Calculated properties

* Σ9 (221) symmetric tilt grain boundary about the [1-10] axis in CsCl-type NiAl with P in place of Al, 4.06 solute atoms per nm²: r²SCAN (remark: a lower structure may exist; the solute changed the boundary's structure) nearest-neighbor P-Ni distance (shortest) 2.17 Å, nearest-neighbor P-Al distance (shortest) 2.56 Å, Bader charge on the phosphorus solute -0.89 e, grain boundary expansion relative to the clean boundary, measured along the boundary normal -0.09 Å
* gas-phase dissociative electron attachment e⁻ + tBuCOOH → (CH3)2CC(O)OH⁻ + CH3, parent molecule: pivalic acid: B2GP-PLYP-D3(BJ)//ωB97X-D3(BJ) (remark: not checked against measurements) reaction threshold energy from thermochemistry at 0 K 1.91 eV